Simulation summary

Hf2TiMoN2 (space group Amm2), P substituting for N (next to 4 Hf, 1 Mo and 1 Ti), 1 in 8
functional: MS-PBEl
near-Fermi-level density of states (DOS, window half-width ≈ 0.4 eV): 0.555 states/eV per atom